Calculated properties

crystal; space group; functional; remark; enthalpy of mixing ΔH_mix from the I-4m2 end members RbLiCdS2 and RbLiZnS2 [meV atom⁻¹]
Cd1 Li3 Rb3 S6 Zn2; F222, no. 22; SOGGA11; doubtful: it includes the strain energy of another functional's geometry; -2.202
Cd2 Li3 Rb3 S6 Zn1; F222, no. 22; PBEsol+D3; doubtful: it includes the strain energy of another functional's geometry; -0.772